Calculated properties

formula & space group & functional & result & expt. \\
\hline
Ti$_{2}$TcRu & Fm$\bar{3}$m, no. 225 & r²SCAN & density 8.40 g cm⁻³; cohesion energy 6.18 eV/atom; DOS at the Fermi level 0.664 per eV per atom & - \\
Tl$_{2}$PbCr$_{2}$O$_{8}$ & R$\bar{3}$m, no. 166 & r²SCAN+rVV10 & density 7.01 g cm⁻³; signed distance to the hull of all other phases (positive above) -8 meV atom⁻¹; cohesion energy 4.61 eV/atom & - \\
Pd$_{4}$Al & I4/m, no. 87 & PBE & density 10.03 g cm⁻³; signed distance to the hull of all other phases (positive above) 26 meV atom⁻¹; cohesion energy 4.16 eV/atom; DOS at the Fermi level 0.46 per eV per atom & - \\
CsMnVO$_{4}$ & R$\bar{3}$m, no. 166 & r²SCAN+U & density 3.64 g cm⁻³; signed distance to the hull of all other phases (positive above) -25 meV atom⁻¹ & - \\
ZrNbV4 & F-43m & PBE & density 6.76 g cm⁻³; cohesion energy 5.78 eV/atom; DOS at the Fermi level 2.06 per eV per atom & - \\
Li$_{12}$Ba$_{4}$La & P$\bar{6}$m2, no. 187 & r²SCAN & density 2.32 g cm⁻³; signed distance to the hull of all other phases (positive above) 74 meV atom⁻¹; cohesion energy 1.75 eV/atom; DOS at the Fermi level 0.77 per eV per atom & - \\
LaNiRuSi$_{2}$ & I$\bar{4}$m2, no. 119 & r²SCAN & density 6.91 g cm⁻³; signed distance to the hull of all other phases (positive above) 36 meV atom⁻¹; cohesion energy 5.67 eV/atom; DOS at the Fermi level 0.45 per eV per atom & - \\
W$_{3}$Tc & Pm$\bar{3}$n, no. 223 & PBE & density 16.97 g cm⁻³; signed distance to the hull of all other phases (positive above) 52 meV atom⁻¹; cohesion energy 7.97 eV/atom; DOS at the Fermi level 0.90 per eV per atom & - \\
uranyl dichloride (UO$_{2}$Cl$_{2}$) & I4/mmm, no. 139 & r²SCAN+rVV10 & density 4.68 g cm⁻³; cohesion energy 5.42 eV/atom & UO2Cl2 (Pnma): density = 5.28 g/cm³ \\
KHgO & I4/mmm, no. 139 & r²SCAN+rVV10 & density 6.06 g cm⁻³; signed distance to the hull of all other phases (positive above) 61 meV atom⁻¹; cohesion energy 2.46 eV/atom & - \\
MgPH$_{2}$Br & P222$_{1}$, no. 17 & r²SCAN & density 2.01 g cm⁻³; signed distance to the hull of all other phases (positive above) 25 meV atom⁻¹; cohesion energy 2.87 eV/atom & - \\
TiRuTe & F$\bar{4}$3m, no. 216 & r²SCAN & density 8.08 g cm⁻³; signed distance to the hull of all other phases (positive above) 41 meV atom⁻¹; cohesion energy 5.10 eV/atom & - \\
Bi2Hg3S2Cl8 & C2/m & PBE & density 5.30 g cm⁻³; signed distance to the hull of all other phases (positive above) -1 meV atom⁻¹; cohesion energy 2.30 eV/atom & Bi2Hg3S2Cl8 (monoclinic): density = 5.744 g/cm³ (calculated from X-ray cell) \\
Na$_{2}$CrCl$_{4}$ & Pbam, no. 55 & PBE & density 2.43 g cm⁻³; signed distance to the hull of all other phases (positive above) 64 meV atom⁻¹; cohesion energy 3.16 eV/atom; DOS at the Fermi level 0.15 per eV per atom & - \\
CoRhPd$_{2}$Sn$_{4}$ & Pm, no. 6 & r²SCAN & density 9.45 g cm⁻³; signed distance to the hull of all other phases (positive above) 76 meV atom⁻¹; cohesion energy 4.25 eV/atom; DOS at the Fermi level 0.20 per eV per atom & - \\
Na3Pt3Sb2 & R-3m & r²SCAN & density 8.45 g cm⁻³; cohesion energy 3.65 eV/atom; DOS at the Fermi level 0.35 per eV per atom & - \\
SrP$_{2}$O$_{4}$F$_{4}$ & C2/c, no. 15 & r²SCAN+rVV10 & density 2.99 g cm⁻³; signed distance to the hull of all other phases (positive above) -12 meV atom⁻¹; cohesion energy 5.14 eV/atom & - \\
Ta7Ni7B2P5 & Amm2 & r²SCAN & density 11.98 g cm⁻³; signed distance to the hull of all other phases (positive above) 33 meV atom⁻¹; cohesion energy 6.34 eV/atom; DOS at the Fermi level 0.35 per eV per atom & - \\
MgPt$_{3}$B & P$\bar{6}$2m, no. 189 & r²SCAN & density 14.51 g cm⁻³; cohesion energy 5.58 eV/atom; DOS at the Fermi level 0.21 per eV per atom & - \\
Cs4CuHgO4 & C2/c & r²SCAN+rVV10 & density 5.32 g cm⁻³; signed distance to the hull of all other phases (positive above) 93 meV atom⁻¹; cohesion energy 3.06 eV/atom & - \\
KTl$_{2}$PdBr$_{5}$ & P4/mmm, no. 123 & r²SCAN+rVV10 & density 5.35 g cm⁻³; signed distance to the hull of all other phases (positive above) 47 meV atom⁻¹; cohesion energy 2.91 eV/atom & - \\
Co$_{3}$Fe$_{4}$AlO$_{12}$ & R3c, no. 161 & r²SCAN+U & density 5.51 g cm⁻³; signed distance to the hull of all other phases (positive above) 57 meV atom⁻¹ & - \\
Gd$_{4}$CBi$_{2}$ & I4/mmm, no. 139 & r²SCAN & density 9.14 g cm⁻³; signed distance to the hull of all other phases (positive above) -30 meV atom⁻¹; cohesion energy 4.84 eV/atom; DOS at the Fermi level 0.35 per eV per atom & - \\
FeBeB & Pnma & r²SCAN & density 5.56 g cm⁻³; cohesion energy 5.14 eV/atom; DOS at the Fermi level 0.13 per eV per atom & - \\